DFT results

r2SCAN+rVV10 predicts that monoclinic Ag2Ga2TeSe3 in C2 has a shear modulus G of 15.6 GPa, a Young's modulus of elasticity of 42.9 GPa, a Poisson ratio of 0.37, a crystallographic density Dx of 5.79 g cm⁻³, a bulk modulus of 55.7 GPa and a universal elastic anisotropy index of 0.75.
r2SCAN shifted to the HSE06 gap gives tetragonal NaPbRhF6 in P4_2nm a refractive index for 589 nm light polarised normal to the c axis of 1.67 and a n (E ∥ c, λ = 589 nm) of 1.69.